* gaseous CrO2(OH)(OtBu), name: (tert-butoxo)(hydroxo)dioxochromium: ωB97M-V//ωB97X-D3(BJ) anion relaxation energy (E_relaxed − E_neutral geometry) -0.79 eV